According to TASK, PbCd₂STe₂(11-20) (space group P3m1, No. 156) (11.7 Å thick film) has an ionization energy of 5.22 eV.

At the PBEsol level, the (010) surface of Ba2NiB2O6 (space group C2/m) (7.9 Å film) shows an ionization energy of 4.54 eV.

At the vdW-DF-cx level, β-NaFeO2-type ZnGeN₂(010) (6.4 Å thick film) shows an ionization energy of 5.89 eV.

At the PBEsol level, the (11-20) surface of BaMgBiH (space group P3m1) (12.0 Å film) shows an ionization energy of 4.18 eV.

At the r2SCAN level, the (100) face of Ba₂Cu₂Cd₂S₅ (barium copper cadmium sulfide) (space group C2/m, No. 12) (6.6 Å thick film) shows an ionization energy of 3.41 eV.

According to r2SCAN, a (10-11) film of SrO (about 15 Å thick, with Se for the outermost O) has an ionization energy of 6.49 eV.

According to r2SCAN, the (11-20) face of AuAlS₂ (gold aluminum sulfide) (space group R-3m, No. 166) (12.3 Å thick film) has an ionization energy of 6.15 eV.

At the LDA level, the (11-20) surface of HgZn2S2Se (space group P3m1) (7.9 Å film) shows an ionization energy of 6.05 eV.

According to r²SCAN+D4, KAsF₆(010) (space group C2/m, No. 12) (15.4 Å thick film) has an ionization energy of 9.99 eV.

According to HSE12, the (010) surface of NaC (space group Immm) (13.5 Å film) has an ionization energy of 6.33 eV.

At the MVS level, the (100) surface of CsAgSe4 (space group P212121) (8.6 Å film) shows an ionization energy of 4.57 eV.

At the HSE06 level, the (110) face of Ca₂CdSb₂ (calcium cadmium antimonide) (space group Pnma, No. 62) (7.7 Å thick film) shows an ionization energy of 4.20 eV.

According to HISS, the (010) face of In₂S₃ (indium sulfide) (space group Fddd, No. 70) (5.4 Å thick film) has an ionization energy of 7.41 eV.

At the HISS+SOC level, the (100) face of Li₃NbO₄ (lithium niobium oxide) (space group I4/mmm, No. 139) (8.2 Å thick film) shows an ionization energy of 7.83 eV.

At the TASK level, the (010) surface of IrSiTe (space group P21/c) (12.5 Å film) shows an ionization energy of 4.96 eV.

At the r2SCAN level, the (110) face of KO (potassium oxide) (space group Cmce, No. 64) (7.2 Å thick film) shows an ionization energy of 2.50 eV.